Simulation summary

1. HgNaTe (#12): DFT-PBEsol electron band mass 0.26 m_e
2. carbon dioxide (CO2) (#136), under an applied pressure of 0.5 GPa: TASK electron band mass 2.50 m_e